compound; system; method; remark; result
H-Ge(111) surface with each top Ge atom singly terminated; etch step (*Ge)Si(OH)3 + HCl(g) → *GeH + SiCl(OH)3(g) (HCl breaking the last Si-Ge back bond), lateral cell size: 1.25 nm²; transition-state theory on RPBE//r²SCAN+rVV10; r2SCAN+rVV10 missed its lab check on barriers; "log10 of the rate of crossing the barrier in s⁻¹ (from the gas at 1 Torr, per free site, 25 °C) -20.5; log10 of the rate of crossing the barrier in s⁻¹ (from the gas at 1 Torr, per free site, 250 °C) -11.1; log10 of the rate of crossing the barrier in s⁻¹ (from the gas at 1 Torr, per free site, 600 °C) -6.0"
α-cristobalite SiO₂(101) surface with 4.9 single silanol groups/nm²; "reaction O-TiBr3* + H2O → O-TiBr2(OH)* + HBr (co-reactant's ligand exchange; following O-H* + TiBr4 → O-TiBr3* + HBr; the grafted Ti is bonded to one O of the surface), computational cell spanning 1.63 nm^2"; transition-state theory on r²SCAN+rVV10; "this method missed its lab check on barriers; the products lie above the transition state"; "log10 of the rate of crossing the barrier in s⁻¹ (from the gas at 1 Torr, per free site, 200 °C) 3.1; log10 of the rate of crossing the barrier in s⁻¹ (from the gas at 1 Torr, per free site, 300 °C) 2.6; log10 of the rate of crossing the barrier in s⁻¹ (from the gas at 1 Torr, per free site, 400 °C) 2.3; log10 of the rate constant of crossing the barrier in s⁻¹ (from the adsorbed state, 100 °C) 2.1; log10 of the rate constant of crossing the barrier in s⁻¹ (from the adsorbed state, 200 °C) 4.1; log10 of the rate constant of crossing the barrier in s⁻¹ (from the adsorbed state, 300 °C) 5.5"
otherwise clean 2×2 reconstruction of the GaAs(111)A face; "reaction AsH3(g) + Cl* → AsH2* + HCl(g) (exchange with a surface group; the molecule's H atom bonds to the surface group's Cl atom, and the rest of the molecule stays on the surface) at a surface Ga atom, H adsorbed on a neighbouring As atom, 1.66 nm² slab cell"; transition-state theory on ωB97M-V//r²SCAN+rVV10; "not checked against measurements; the products lie above the transition state"; "log10 of the rate of crossing the barrier in s⁻¹ (from the gas at 1 Torr, per free site, 400 °C) -4.7; log10 of the rate of crossing the barrier in s⁻¹ (from the gas at 1 Torr, per free site, 550 °C) -3.4; log10 of the rate of crossing the barrier in s⁻¹ (from the gas at 1 Torr, per free site, 700 °C) -2.4; log10 of the rate constant of crossing the barrier in s⁻¹ (from the adsorbed state, 400 °C) 1.5; log10 of the rate constant of crossing the barrier in s⁻¹ (from the adsorbed state, 550 °C) 3.4; log10 of the rate constant of crossing the barrier in s⁻¹ (from the adsorbed state, 700 °C) 4.8"
Si(100)-(2×1), with one H on each dimer atom; etch step (*Si)2(*SiH)Si• + C2F6(g) → (*Si)2(*SiH)SiF + CF3(CF2)(g) (the dangling bond taking F from C2F6), 1.18 nm² cell; transition-state theory on HSE06-D3(BJ)//r²SCAN+rVV10; "this method missed its lab check on barriers; semilocal DFT tends to lower or remove radicals' barriers"; "log10 of the rate of crossing the barrier in s⁻¹ (from the gas at 1 Torr, per free site, 25 °C) -18.0; log10 of the rate of crossing the barrier in s⁻¹ (from the gas at 1 Torr, per free site, 250 °C) -9.2; log10 of the rate of crossing the barrier in s⁻¹ (from the gas at 1 Torr, per free site, 600 °C) -4.3; log10 of the rate constant of crossing the barrier in s⁻¹ (from the adsorbed state, 25 °C) -9.2; log10 of the rate constant of crossing the barrier in s⁻¹ (from the adsorbed state, 250 °C) 0.5"
β-Si3N4(0001) with 6.0 NH2 and 6.0 NH per nm²; "reaction Al-N-H* + Si2Cl6 → Al-N-Si(SiCl3)Cl2* + HCl (next cycle's ligand exchange; following N-H* + AlMe3 → N-AlMe2* + CH4 and then N-AlMe2* + NH3 → N-AlMe(NH2)* + CH4 and then N-AlMe(NH2)* + NH3 → N-Al(NH2)2* + CH4; the grafted Al is bonded to one N and two NH2 of the surface; SiCl3 = trichlorosilyl), 1.50 nm² cell"; transition-state theory on RPBE//r²SCAN+rVV10; "r2SCAN+rVV10 missed its lab check on barriers; a higher saddle may lie on the way"; "log10 of the rate of crossing the barrier in s⁻¹ (from the gas at 1 Torr, per free site, 300 °C) -4.2; log10 of the rate of crossing the barrier in s⁻¹ (from the gas at 1 Torr, per free site, 400 °C) -3.5; log10 of the rate constant of crossing the barrier in s⁻¹ (from the adsorbed state, 100 °C) 3.5; log10 of the rate constant of crossing the barrier in s⁻¹ (from the adsorbed state, 200 °C) 5.7; log10 of the rate constant of crossing the barrier in s⁻¹ (from the adsorbed state, 300 °C) 7.2; log10 of the rate constant of crossing the barrier in s⁻¹ (from the adsorbed state, 400 °C) 8.2"